Compound, Method, Remark, Result
a-Si0.69Mg0.31O0.68N0.68, r2SCAN+rVV10, a learned potential made the glass, mass density 2.840 g/cc; Young's modulus (Y) 154 GPa; average number of nearest neighbors per cation 4.25; bond length averaged over all bonds 1.834 Å; formation energy -2.00 eV atom⁻¹
Ca59Zr20Mg16P5 amorphous alloy, r2SCAN meta-GGA, a learned potential made the glass, mass density 2.312 g/cc; mean coordination 12.1; bond length averaged over all bonds 3.611 Å; formation energy -0.0136 eV atom⁻¹
a-Si0.2B0.15N0.3H0.35 (1.552 g/cm3), r2SCAN+rVV10, a learned potential made the glass, Young's modulus (Y) 44.1 GPa; bond length averaged over all bonds 1.627 Å; formation energy -0.626 eV atom⁻¹; pressure (p) -0.97 GPa
a-Se59Ge16Te16Sb9, r2SCAN+rVV10, a learned potential made the glass, mass density 4.666 g/cc; Young's modulus (Y) 16.1 GPa; mean coordination 2.45; bond length averaged over all bonds 2.496 Å; formation energy -0.112 eV atom⁻¹
a-SiO2-La2O3-B2O3 (molar ratio 74.2:22:3.8), r2SCAN+rVV10, a learned potential made the glass, mass density 3.984 g/cc; Young's modulus (Y) 66.7 GPa; average number of nearest neighbors per cation 5.03; bond length averaged over all bonds 2.060 Å; formation energy -3.25 eV atom⁻¹
a-Al2O3-SiO2-GeO2 (molar ratio 43.9:31.7:24.5), r2SCAN with HSE06's shift, a learned potential made the glass, calculated optical band gap (Tauc) 4.85 eV; refractive index at a wavelength of 633 nm 1.615
a-ZrO2, r2SCAN meta-GGA, a learned potential made the glass, low-frequency dielectric constant 25.9
a-Te57Si19S14Ge10, r2SCAN with HSE06's shift, "a learned potential made the glass; this method failed a lab check: Tauc gap, between like materials", calculated optical band gap (Tauc) 0.828 eV
a-Te45Se30Si20Ge5, r2SCAN meta-GGA, a learned potential made the glass, low-frequency dielectric constant 11.9
a-Si0.42La0.36Al0.22O1.24N0.31, a learned potential, -, mass density 4.293 g/cc; number of atoms per unit volume 71.81 atoms/nm³; coordination number averaged over all cations 5.195
amorphous Fe70B25Co5, r2SCAN meta-GGA, a learned potential made the glass, mass density 7.295 g/cc; mean coordination 12.1; bond length averaged over all bonds 2.441 Å; formation energy 0.00528 eV atom⁻¹
Fe85B10Si5 amorphous alloy, r2SCAN meta-GGA, a learned potential made the glass, mass density 7.332 g/cc; mean coordination 12.4; bond length averaged over all bonds 2.523 Å; formation energy 0.0443 eV atom⁻¹
a-Hf0.9Al0.05La0.05O0.78N0.78, r2SCAN meta-GGA, a learned potential made the glass, low-frequency dielectric constant 24.0
amorphous Sb37Si19As13Te31, r2SCAN+rVV10, a learned potential made the glass, mass density 5.319 g/cc; Young's modulus (Y) 28.8 GPa; mean coordination 2.94; bond length averaged over all bonds 2.688 Å; formation energy 0.0646 eV atom⁻¹
a-Si0.64Al0.18Y0.18O1.46N0.24, r2SCAN meta-GGA, a learned potential made the glass, low-frequency dielectric constant 8.19
a-Se53.3S28.7Si18, HSE06 hybrid DFT, a learned potential made the glass, calculated bandgap energy with band tails omitted 2.68 eV
a-Si0.69Al0.31O1.53N0.21, r2SCAN meta-GGA, a learned potential made the glass, low-frequency dielectric constant 5.36
a-Se49Ge36Ga9As6, r2SCAN with HSE06's shift, a learned potential made the glass, refractive index at a wavelength of 1550 nm 3.310
a-Si0.63Zr0.23Al0.14O0.65N0.86, r2SCAN+rVV10, a learned potential made the glass, mass density 3.567 g/cc; Young's modulus (Y) 154 GPa; average number of nearest neighbors per cation 4.43; bond length averaged over all bonds 1.859 Å; formation energy -1.99 eV atom⁻¹
amorphous Si48B27Mg25 oxynitride with 10% N, r2SCAN meta-GGA, a learned potential made the glass, low-frequency dielectric constant 5.44
a-Te53Sb38Ga9, r2SCAN+rVV10, a learned potential made the glass, mass density 5.765 g/cc; Young's modulus (Y) 22.6 GPa; mean coordination 2.76; bond length averaged over all bonds 2.826 Å; formation energy -0.0523 eV atom⁻¹
a-La0.9Hf0.1O1.37N0.12, r2SCAN+rVV10, a learned potential made the glass, mass density 6.457 g/cc; Young's modulus (Y) 79.5 GPa; average number of nearest neighbors per cation 6.14; bond length averaged over all bonds 2.425 Å; formation energy -3.47 eV atom⁻¹
a-B0.61N0.08H0.31 (1.175 g/cm3), r2SCAN with HSE06's shift, a learned potential made the glass; this method failed a lab check: refractive index, refractive index at a wavelength of 633 nm 2.021
a-S40Ge34Si19Ga7, r2SCAN+D3, a learned potential made the glass, formation energy -0.211 eV atom⁻¹
a-C0.95H0.05 (2.406 g/cm3), r2SCAN+rVV10, a learned potential made the glass, Young's modulus (Y) 310 GPa; mean coordination 3.12; bond length averaged over all bonds 1.433 Å; formation energy 0.541 eV atom⁻¹; pressure (p) 3.9 GPa
a-S50Sb35Se8Ge7, r2SCAN with HSE06's shift, "a learned potential made the glass; this method failed a lab check: Tauc gap, between like materials", calculated optical band gap (Tauc) 1.79 eV
a-Te55Se28Si17, r2SCAN+rVV10, a learned potential made the glass, mass density 4.703 g/cc; Young's modulus (Y) 16.9 GPa; mean coordination 2.41; bond length averaged over all bonds 2.544 Å; formation energy -0.0860 eV atom⁻¹
a-La2O3-Nb2O5-TiO2 (molar ratio 49.1:32.7:18.2), r2SCAN meta-GGA, a learned potential made the glass, low-frequency dielectric constant 23.7
a-H44C29Si17O10 (2.329 g/cm3), r2SCAN meta-GGA, a learned potential made the glass, low-frequency dielectric constant 5.64
a-Ge20Se80, r2SCAN+rVV10, a learned potential made the glass, mass density 4.139 g/cc; Young's modulus (Y) 12.5 GPa; mean coordination 2.40; bond length averaged over all bonds 2.374 Å; formation energy -0.0954 eV atom⁻¹
a-SiO2-CaO-Al2O3 (molar ratio 66.7:29.2:4.2), r2SCAN with HSE06's shift, a learned potential made the glass, calculated optical band gap (Tauc) 6.46 eV; refractive index at a wavelength of 633 nm 1.580
amorphous Ge13Se56S31, r2SCAN+rVV10, a learned potential made the glass, mass density 3.556 g/cc; Young's modulus (Y) 10.1 GPa; mean coordination 2.26; bond length averaged over all bonds 2.290 Å; formation energy -0.0326 eV atom⁻¹